Simulation summary

Within DFT (r2SCAN), a Ga1 S2 Sb1 Te1(010) slab [#9] (18.6 Å thick film) is found to have an electron affinity of 4.30 eV.